Computed values

Within HSE06 with r²SCAN's spin-orbit shift, the 2D heterostructure In2Se3-tet/PtTeS (remark: unreliable, as it has next to no gap) is found to have a calculated band gap Eg of PtTeS of 1.230 eV and a calculated band gap Eg of In₂Se₃-tet of 1.504 eV.
Within HSE06 with r²SCAN's spin-orbit shift, the 2D heterostructure GaGeTe/GeSe is found to have a calculated band gap Eg of GeSe of 1.819 eV and a calculated band gap Eg of GaGeTe of 1.585 eV.
WSe2 on PtSe2 was studied in HSE06 with r²SCAN's spin-orbit shift, where its calculated band gap Eg of PtSe₂ equals 1.741 eV and its calculated band gap Eg of WSe₂ equals 1.720 eV.
Within HSE06 with r²SCAN's spin-orbit shift, the 2D heterostructure PtSe₂/MoₓW₁₋ₓS₂ (x = 0.25) is found to have a calculated band gap Eg of Mo₀.₂₅W₀.₇₅S₂ of 2.048 eV and a calculated band gap Eg of PtSe₂ of 1.741 eV.
the 2D heterostructure MoₓW₁₋ₓTe₂ (x = 0.25)/PtSe₂ was studied in HSE06 with r²SCAN's spin-orbit shift, where its calculated band gap Eg of PtSe₂ equals 1.741 eV and its calculated band gap Eg of Mo₀.₂₅W₀.₇₅Te₂ equals 1.223 eV.
the 2D heterostructure MoₓW₁₋ₓTe₂ (x = 0.25)/WSSe was studied in HSE06 with r²SCAN's spin-orbit shift, where its calculated band gap Eg of WSSe equals 1.904 eV and its calculated band gap Eg of Mo₀.₂₅W₀.₇₅Te₂ equals 1.223 eV.
PdSe2 on WSSe was studied in HSE06 with r²SCAN's spin-orbit shift, where its calculated band gap Eg of WSSe equals 1.904 eV and its calculated band gap Eg of PdSe₂ equals 2.252 eV.
Within HSE06 with r²SCAN's spin-orbit shift, the 2D heterostructure ZrSeS/MoₓW₁₋ₓSe₂ (x = 0.5) is found to have a calculated band gap Eg of Mo₀.₅W₀.₅Se₂ of 1.759 eV and a calculated band gap Eg of ZrSeS of 1.376 eV.
the 2D heterostructure WSSe/MoS₂ was studied in HSE06 with r²SCAN's spin-orbit shift, where its calculated band gap Eg of MoS₂ equals 2.074 eV and its calculated band gap Eg of WSSe equals 1.904 eV.
Within HSE06 with r²SCAN's spin-orbit shift, the 2D heterostructure PtSeTe/MoTeS (remark: unreliable, as it has next to no gap) is found to have a calculated band gap Eg of MoTeS of 1.490 eV and a calculated band gap Eg of PtSeTe of 1.131 eV.
Within HSE06 with r²SCAN's spin-orbit shift, MoTeS on WS2 is found to have a calculated band gap Eg of WS₂ of 2.044 eV and a calculated band gap Eg of MoTeS of 1.490 eV.
Within HSE06 with r²SCAN's spin-orbit shift, the 2D heterostructure WSe₂/antimonene is found to have a calculated band gap Eg of antimonene of 1.466 eV and a calculated band gap Eg of WSe₂ of 1.720 eV.
the 2D heterostructure MoₓW₁₋ₓSe₂ (x = 0.5)/MgAl₂Se₄ was studied in HSE06 with r²SCAN's spin-orbit shift, where its calculated band gap Eg of MgAl₂Se₄ equals 2.101 eV and its calculated band gap Eg of Mo₀.₅W₀.₅Se₂ equals 1.759 eV.
Within HSE06 with r²SCAN's spin-orbit shift, the 2D heterostructure MoSeTe/WS₂ is found to have a calculated band gap Eg of WS₂ of 2.044 eV and a calculated band gap Eg of MoSeTe of 1.592 eV.
the 2D heterostructure PdS₂/HfSSe was studied in HSE06 with r²SCAN's spin-orbit shift, where its calculated band gap Eg of HfSSe equals 1.411 eV and its calculated band gap Eg of PdS₂ equals 2.214 eV.
Within HSE06 with r²SCAN's spin-orbit shift, the 2D heterostructure GaS/HfSSe is found to have a calculated band gap Eg of HfSSe of 1.411 eV and a calculated band gap Eg of GaS of 3.297 eV.